Simulation summary

monoclinic Mo₃Ba₂O₁₀ (space group C2/m, #12) by r²SCAN+U and HSE06 => position of the strongest infrared absorption band 600 cm^-1, intensity of the strongest IR band 2920 km/mol, total infrared absorption intensity 20942 km/mol, highest polar longitudinal optical phonon frequency 868 cm^-1